Formula; Space group; Method; Principal component of the electric field gradient at the zinc site [×10²¹ V/m²]; EFG asymmetry (Zn); Unsigned quadrupole coupling constant (QCC) of Zn [MHz]; Maximum zinc nuclear quadrupole resonance (NQR) frequency [MHz]
NaAgZn2Br6; C2/c; r2SCAN+rVV10; -2.78; 0.74; 8.19; 2.26